{"formula": "Ag2Ga2SSe3", "sg": "C2", "case": "under biaxial strain of +1.6% in the (001) plane", "xc": "r²SCAN", "V/N [Å3/atom]": 24.2}